Computed values

* cubic Mg2Sn(111)/rhombohedral RbHoS2(0001) junction: r²SCAN+rVV10 with HSE06 band edges (remark: 4f levels left out) valence offset (film less substrate) 0.11 eV, conduction offset (film less substrate) -3.00 eV